Calculated properties

r2SCAN+rVV10 predicts that the reaction Al(CH3)3(g) → Al(CH3)2* + CH3* (dissociative adsorption; Al(CH3)2 goes to the N atom and CH3 to the Ga atom) at two top atoms that surface each other across a trough (bare Ga and bare N) on clean GaN (101̄0) (surface supercell of 1.32 nm²) has a Bader net atomic charge on the reacting Ga atom, transition state of 1.59 e, a Bader net atomic charge on the reacting N atom, transition state of -1.80 e, a Bader net atomic charge on the reacting Al atom, transition state of 2.40 e and a Bader net atomic charge on the reacting C atom, transition state of -0.73 e.

r2SCAN+rVV10 gives the reaction H* + H* → H2(g) (recombinative desorption) at two neighbouring top atoms (B-H and Ga-H) on H-covered GaN(0001) (H on three top atoms in four, 1.05 nm² cell) a Bader net atomic charge on the reacting Ga atom, transition state of 0.89 e and a Bader net atomic charge on the reacting B atom, transition state of 2.08 e.

r2SCAN+rVV10 gives the etch step HF(g) → F (on 1 Ga) + H (on 1 As) (HF splitting its H-F bond, starting over Ga and As) on uncovered GaAs (110) crystal face (in-plane cell area of 1.35 nm²) (remark: charges from the smooth valence density) a partial charge (Bader) on the reacting gallium at the transition state of 0.94 e, a partial charge (Bader) on the reacting arsenic at the transition state of -0.61 e, a partial charge (Bader) on the reacting fluorine at the transition state of -0.73 e and a partial charge (Bader) on the reacting hydrogen at the transition state of 0.31 e.

r2SCAN+rVV10 predicts that the reaction [C6H6N]* + HfCl4 → Cl* + [C6H6N]HfCl3 at a full inhibitor layer of aniline (bound by aniline + OH* → C6H6N* + H2O; 4.3 per nm²) on amorphous InGaZnO4 with 6.9 OH per nm² (1.16 nm² cell) (remark: one patch of a glass that a learned potential made; the slab has a lower form) has a Bader net atomic charge of the reacting Ga at the saddle point of 1.88 e, a Bader net atomic charge of the reacting N at the saddle point of -1.26 e, a Bader net atomic charge of the reacting Hf at the saddle point of 2.42 e and a Bader net atomic charge of the reacting Cl at the saddle point of -0.67 e.

r2SCAN+rVV10 predicts that the reaction O-GaMe2* + H2O + H2O → O-GaMe(OH)* + CH4 + H2O (co-reactant's ligand exchange; following O-H* + GaMe3 → O-GaMe2* + CH4; the grafted Ga is bonded to one O and one OH of the surface) on α-cristobalite SiO2(101) with 4.9 single silanols per nm² (1.63 nm² cell) has a Bader net atomic charge on the reacting Ga atom, transition state of 1.66 e and a Bader net atomic charge on the reacting C atom, transition state of -0.53 e.

r2SCAN+rVV10 predicts that the reaction H* + H* → H2(g) (recombinative desorption) at the two atoms of one dimer (Ga-H and P-H) on otherwise pristine GaP(001)-2×4 in the mixed-dimer model (surface supercell of 2.36 nm²) (remark: the surface rearranged as it relaxed) has a Bader net atomic charge on the reacting Ga atom, transition state of 0.50 e and a Bader net atomic charge on the reacting P atom, transition state of -0.76 e.